Calculated properties

Task: estimate the DFT-LDA result for a (10-11)-oriented Hf<sub>2</sub>Zr<sub>3</sub>N<sub>4</sub> surface in No. 164 (thickness t = 5.4 Å) (remark: doubtful: it includes the strain energy of another functional's geometry).
Answer: surface energy per unit area 2.63 J/m2

Q: What does r²SCAN give for a (11-20)-oriented BaTiH<sub>4</sub> surface in No. 166 (thickness t = 3.4 Å)?
A: The surface energy per unit area is 0.24 J/m2.